Crystal & Symmetry & Method & Electronic permittivity by r2SCAN \\
\hline
K$_{3}$TiS$_{4}$ & Pmm2 & r2SCAN & 4.51 \\